First-principles data

surface reaction CC(C)O_ads → CCO_ads + C_ads over Ru(10-15); harmonic transition-state theory on optB88-vdW//rev-vdW-DF2 (remark: the same calculation in rev-vdW-DF2 missed its lab check on barriers); log10(k1/s⁻¹), forward step, T = 200 °C: 5.3; log10(k1/s⁻¹), forward step, T = 300 °C: 6.7; log10(k1/s⁻¹), forward step, T = 400 °C: 7.8; log10 of the reverse reaction rate per site in s⁻¹ at unit coverages and 300 °C: 0.4
2H-WS2 (P63/mmc) with Cl on 6.25% of the S sites (2.3×10²¹ cm⁻³), bulk layered crystal, periodic array of neutral dopants, at the undoped r2SCAN+rVV10 lattice, site symmetry 3m; r2SCAN+rVV10 (remark: not checked against measurements); mean radius R1 of the first coordination shell of Cl: 2.536 Å; Cl displacement from the substitutional site: 0.14 Å; mean nearest-neighbour distance at the substitution site in the pristine host: 2.409 Å